Compound, Space group, System, Method, LDA decomposition energy (compound minus competing-phase mixture) [meV/atom]
NdTbO3, "P3m1, #156", compare: mixture, LDA against the same mixture, 11